First-principles data

Si (silicon), chromium substitutional (Cr_Si), charge -1, spin 3/2, about C3v symmetry, nucleus: Si with 4 Si at 2.36 Å, 5.95 Å from the atom with the most spin, mean of 6 alike
functional: HSE06
Voronoi spin population of the atom: -0.015 electrons
net s-electron spin within the atom's projector augmented-wave sphere: -0.001 electrons
Np↑ − Np↓ in the atom's PAW sphere: -0.006 electrons
d-projected spin magnetization within the atom's PAW sphere: -0.001 electrons